Simulation summary

AgGaTe2 (I-42d) | DFT-r2SCAN | incompressibility: 46 GPa [experimental value: bulk modulus 35.7 GPa (chalcopyrite)]
Pd5Au5In2 (311) surface (C2/m) | DFT-r2SCAN | vacuum work function: 4.87 eV
Ba6Sn2O (P21/c) | r2SCAN+rVV10 | incompressibility: 22 GPa
GaTaO4 (C2/m) | DFT-HSE06 | heat of formation: -2.54 eV/atom
V3CrIr4 (Cmmm) | DFT-r2SCAN | heat of formation: -0.49 eV/atom
BeCdSi2P4 (I-4) | r2SCAN+rVV10 | crystallographic density Dx: 3.34 g/cm³ | E_compound − E_competing phases: 46 meV per atom | E_coh per atom: 3.95 eV/atom
Hf7Nb(P2O7)8 (P1) | DFT-r2SCAN (remark: the magnetic order is undecided) | net magnetization: 0.01 μB/atom
NaBiS2 (R-3m) | DD-r2SCANH with spin-orbit coupling | DD-r²SCANH direct–fundamental gap difference Eg,dir − Eg: 0.10 eV